Ga4AuAg4 [I4/mmm, #139] was studied in r²SCAN, where its states at the Fermi level equals 0.31 per eV per atom.

FeSi-type GaPt was studied in r²SCAN, where its elastic constant (C11) equals 275 GPa, its elastic constant (C12) equals 150 GPa and its elastic constant (C44) equals 62.5 GPa.

BaZrP2O8 [P-3, #147] was studied in r2SCAN + spin-orbit coupling, where its valence spin splitting equals 0.00 meV, its valence spin splitting coefficient α equals 0.00 eV Å, its conduction spin splitting equals 0.00 meV and its conduction spin splitting coefficient α equals 0.00 eV Å.

Nb2CS2 [R-3m, #166] was studied in r2SCAN+rVV10, where its mean interband ε2 from 800 to 2500 nm equals 14.

BeAc2BaS5 [I4/mcm, #140] was studied in r²SCAN, where its bulk over shear modulus equals 1.65, its longitudinal sound speed equals 4.50 km/s, its transverse sound speed equals 2.60 km/s, its mean sound speed equals 2.89 km/s, its Debye temperature equals 296 K and its minimum lattice thermal conductivity equals 0.64 W/(m K).

MgAg2BaF6 [P2_1/c, #14] was studied in r²SCAN, where its electron effective mass equals 0.53 electron masses.

Ta2Te3 [P2_1/m, #11] was studied in r2SCAN+rVV10, where its states at the Fermi level equals 0.31 per eV per atom.

InTaRh2 [I4/mmm, #139] was studied in r²SCAN, where its nearest neighbours (Rh–In) equals 2.78 Å and its nearest neighbours (Rh–Ta) equals 2.78 Å.